Calculated properties

According to rev-vdW-DF2, N adatom on clean Nb(110) (coverage of 0.81 nm⁻²) has a minimum N-Nb distance between adsorbate N and surface Nb of 2.02 angstrom.